1. gas-phase protolysis Mo((CH3)3CN)2(N(CH3)2)2 + N2H4 → Mo((CH3)3CN)2(N(CH3)2)(NH2NH) + HN(CH3)2: ωB97X-D3(BJ) activation entropy at 298 K and 1 bar relative to the separated reactants on the singlet surface -206.3 J/(mol K), ZPE correction to the singlet barrier height measured from the isolated reactants -1.1 kJ mol⁻¹
2. the gas-phase addition MoO2Cl2 + SiH3N(CH3)2 → MoO(N(CH3)2)(SiH3O)Cl2: ωB97X-D3(BJ) activation entropy at 298 K and 1 bar relative to the separated reactants on the singlet surface -209.2 J/(mol K), ZPE correction to the singlet barrier height measured from the isolated reactants 9.0 kJ mol⁻¹
3. gas-phase protolysis MgCp2 + N2H4 → Mg(NH2NH)Cp + CpH: ωB97X-D3(BJ) activation entropy at 298 K and 1 bar relative to the separated reactants on the singlet surface -149.9 J/(mol K), ZPE correction to the singlet barrier height measured from the isolated reactants -10.1 kJ mol⁻¹
4. oxidative addition reaction Ru(CH2CHCH2)2 + CH3OH → RuH(CH2CHCH2)2(CH3O) in the gas phase: ωB97X-D3(BJ) activation entropy at 298 K and 1 bar relative to the separated reactants on the singlet surface -166.4 J/(mol K), ZPE correction to the singlet barrier height measured from the isolated reactants -2.8 kJ mol⁻¹
5. Si(CH3)3 + CH4 abstraction channel of the gas-phase SiH(CH3)3 + CH3 reaction: ωB97X-D3(BJ) ΔS‡ (298 K, 1 bar, doublet path, vs. separated reactants) -118.8 J/(mol K), zero-point energy of the doublet transition state relative to the separated reactants 0.3 kJ mol⁻¹
6. the gas-phase silylation Cu(hfac)(cod) + SiH4 → Cu(SiH3)(cod) + Hhfac, Hhfac: hexafluoroacetylacetone (enol), cod: 1,5-cyclooctadiene, hfac: hexafluoroacetylacetonate: ωB97X-D3(BJ) activation entropy at 298 K and 1 bar relative to the separated reactants on the singlet surface -138.5 J/(mol K), ZPE correction to the singlet barrier height measured from the isolated reactants -3.8 kJ mol⁻¹
7. gas-phase ligand exchange PtH2(MeCp)(CH3) + BH3 → PtH3(MeCp) + BH2CH3: ωB97X-D3(BJ) activation entropy at 298 K and 1 bar relative to the separated reactants on the singlet surface -147.0 J/(mol K), ZPE correction to the singlet barrier height measured from the isolated reactants 9.0 kJ mol⁻¹
8. gas-phase protolysis MoHCp2F + HF → MoCp2F2 + H2: ωB97X-D3(BJ) activation entropy at 298 K and 1 bar relative to the separated reactants on the singlet surface -127.7 J/(mol K), ZPE correction to the singlet barrier height measured from the isolated reactants -5.7 kJ mol⁻¹
9. gas-phase protolysis Hf(N(CH3)2)3Cp + CH3OH → Hf(N(CH3)2)3(CH3O) + CpH: ωB97X-D3(BJ) activation entropy at 298 K and 1 bar relative to the separated reactants on the singlet surface -169.7 J/(mol K), ZPE correction to the singlet barrier height measured from the isolated reactants -10.4 kJ mol⁻¹
10. oxidative addition reaction Mo(CH2CHCHCH2)2 + CH4 → MoH(CH2CHCHCH2)2(CH3) in the gas phase: ωB97X-D3(BJ) entropy of activation along the spin-triplet route from free reactants at 298 K (1 bar standard state) -136.3 J/(mol K), ZPE correction to ΔH‡ (triplet surface, relative to separated reactants) -4.7 kJ mol⁻¹
11. gas-phase abstraction Rh(MeCp)(chd) + O → Rh(cyclo[C(CH2)CHCHCHCH])(chd) + OH, chd: 1,3-cyclohexadiene: ωB97X-D3(BJ) entropy of activation along the spin-triplet route from free reactants at 298 K (1 bar standard state) -131.9 J/(mol K), ZPE correction to ΔH‡ (triplet surface, relative to separated reactants) -12.1 kJ mol⁻¹
12. gas-phase protolysis Nb(N(CH3)2)5 + CH3CH(CH3)OH → Nb(CH3CH(CH3)O)(N(CH3)2)4 + HN(CH3)2: ωB97X-D3(BJ) activation entropy at 298 K and 1 bar relative to the separated reactants on the singlet surface -215.2 J/(mol K), ZPE correction to the singlet barrier height measured from the isolated reactants 1.7 kJ mol⁻¹
13. gas-phase ligand exchange between SnHCl3 and SiH4 to form SnH2Cl2 and SiH3Cl: ωB97X-D3(BJ) activation entropy at 298 K and 1 bar relative to the separated reactants on the singlet surface -135.3 J/(mol K), ZPE correction to the singlet barrier height measured from the isolated reactants 5.5 kJ mol⁻¹
14. the gas-phase abstraction Nb((CH3)3CN)(N(CH3)2)3 + OH → Nb(CH3C(CH2)(CH3)N)(N(CH3)2)3 + H2O: ωB97X-D3(BJ) ΔS‡ (298 K, 1 bar, doublet path, vs. separated reactants) -142.6 J/(mol K), zero-point energy of the doublet transition state relative to the separated reactants -4.0 kJ mol⁻¹
15. gas-phase ligand exchange between Si(CH3)3(OCH3) and Al(CH3)3 to form Si(CH3)4 and Al(CH3O)(CH3)2: ωB97X-D3(BJ) activation entropy at 298 K and 1 bar relative to the separated reactants on the singlet surface -211.7 J/(mol K), ZPE correction to the singlet barrier height measured from the isolated reactants 12.0 kJ mol⁻¹
16. the gas-phase reaction MoCp2 + Si(OH)(NH2)3 → MoH(OSi(NH2)3)Cp2, second reactant: a molecular model of a silanol on nitride; surface modeled: silicon nitride: ωB97X-D3(BJ) entropy of activation along the spin-triplet route from free reactants at 298 K (1 bar standard state) -199.7 J/(mol K), ZPE correction to ΔH‡ (triplet surface, relative to separated reactants) -0.9 kJ mol⁻¹